Calculated properties

r²SCAN run on intermetallic BaAuSn, thin film exposing the (11-20) face, ~12 Å thick, outermost Sn replaced by Ge finished: density of states N(E) averaged over approximately E_F ± 0.2 eV = 0.591 states/eV per atom
vdW-DF2 run on intermetallic Ca8Y(001) in No. 139, 10.9 Å thick (remark: doubtful: it includes the strain energy of another functional's geometry) finished: surface energy per unit area = 0.46 J/m^2